Calculated properties

## Bi3Sb2 [Cm]
r2SCAN+rVV10 results
Bi 6s partial density of states at the Fermi level per eV per Bi atom: 0.005
Bi 6p partial density of states at the Fermi level per eV per Bi atom: 0.019
Sb 5s partial density of states at the Fermi level per eV per Sb atom: 0.003
Sb 5p partial density of states at the Fermi level per eV per Sb atom: 0.036

## Zn2Sb [C2/m]
r2SCAN results
mean Bader effective charge Q_B of Zn: 0.13 e
mean Bader effective charge Q_B of Sb: -0.27 e

## AgMgNiF6 [No. 15]
r2SCAN+U results
volume: 12.3 Å3/atom

## La2Ni15Rh2 [R-3m]
r2SCAN results
μ_0M: 0.45 T
degree of spin polarisation at the Fermi energy: -64 %

## Mn5Si3O12 [I41/a]
r2SCAN+U results
first-neighbor distance r(Si–O): 1.63 angstrom
first-neighbor distance r(Mn–O): 1.89 angstrom

## MgRh2Ga2 [P4/mbm]
r2SCAN results
shear modulus μ: 57.7 GPa
Young's modulus: 154 GPa
Poisson's ratio σ: 0.33
crystallographic density D_x: 8.18 g cm⁻³
hydrostatic bulk modulus: 155 GPa
universal elastic anisotropy index: 0.44

## BaHg2(BO3)2 [P-1]
r2SCAN shifted to the HSE06 gap results
refractive index in the long-wavelength limit: 1.90
high-frequency dielectric constant: 3.62
refractive index at 589 nm: 1.96
double refraction at long wavelengths: 0.300
Δn at 589 nm: 0.349
constringence: 23

## LaZr4Se8 [No. 166]
r2SCAN+rVV10 results
optical reflectivity R at 450 nm: 30 %
optical reflectivity R at 550 nm: 42 %
optical reflectivity R at 633 nm: 33 %
optical reflectivity R at 650 nm: 31 %

## Sr6YGa(BO3)6 [No. 148]
r2SCAN results
elastic tensor component C15: 7.8 GPa

## CoNiPd6 [No. 123]
r2SCAN results
plasma frequency: 5.89 eV
v_F,rms: 4.09 ×10⁵ m/s
product of electrical resistivity ρ and carrier mean free path λ: 7.93 ×10⁻¹⁶ Ω m²
smallest principal plasma frequency: 5.84 eV
Drude plasma energy (maximum over directions): 5.92 eV
ρλ along the most favorable axis: 7.86 ×10⁻¹⁶ Ω m²

## BaCd2P2 [No. 164]
r2SCAN+rVV10 results
shear modulus μ: 35.5 GPa
Young's modulus: 88.7 GPa
Poisson's ratio σ: 0.25
crystallographic density D_x: 5.56 g cm⁻³
hydrostatic bulk modulus: 58.7 GPa
universal elastic anisotropy index: 0.14

## CaAu2Zn5 [No. 71]
r2SCAN results
plasma frequency: 5.92 eV
v_F,rms: 8.03 ×10⁵ m/s
product of electrical resistivity ρ and carrier mean free path λ: 11.9 ×10⁻¹⁶ Ω m²
smallest principal plasma frequency: 5.28 eV
Drude plasma energy (maximum over directions): 6.29 eV
ρλ along the most favorable axis: 10.4 ×10⁻¹⁶ Ω m²